Simulation summary

the reaction HCOOH* → HCO* + OH* on Ru(10-15) precovered with 1.8 PhEt per nm² (1.69 nm² cell, PhEt: ethylbenzene) was studied in rev-vdW-DF2 (remark: this method missed its lab check on clean surfaces' barriers; the clean surface's cell may differ in width), where its coverage-induced shift of the transition-state energy from its clean-surface value, both relative to the gas phase equals -0.08 eV.